Calculated properties

compound, symmetry, functional, remark, result
Ag3AsS4, Pmn21, r²SCAN+SOC, "The undoped crystal's own electrons and holes change the coefficient by 10 μV/K or more up to 10¹⁹ per cm³ at 900 K, and the second set's often at heavier doping and lower temperature too. Those values hang on the gap, and on giving electrons and holes the same relaxation time. r2SCAN usually makes a gap too narrow. HSE06 gives these bands a gap of 1.56 eV", undoped carriers of each sign (600 K) 1.3e+16 per cm³; undoped carriers of each sign (900 K) 4.1e+17 per cm³
skutterudite IrSb3, -, r2SCAN, -, strongest infrared line 181 cm-1; strongest infrared line's intensity 197 km/mol; total infrared intensity 847 km/mol; highest polar longitudinal frequency 212 cm-1